Calculated properties

crystal; space group; functional; result
CuAlGe2As4; I-4; r2SCAN+rVV10; volume 21.9 Å³ per atom
BaRhPbBi; Cmcm, orthorhombic; anisotropic Eliashberg theory in PBEsol; T_c (aniso. Eliashberg) 0.8 K